Calculated properties

H3PO4-assisted H2O cleavage in water of the Si-O bond of the SiGe-oxide cluster model SiF3-OGe(OH)3, 3 extra explicit H2O, [etchant] = 1 M, associative pathway by ωB97M-V/SMD//B3LYP-D4 (remark: this method missed its lab check) => ΔG for forming the fifth intermediate, an adduct, from the separate reactants at 25 °C 27.5 kJ mol⁻¹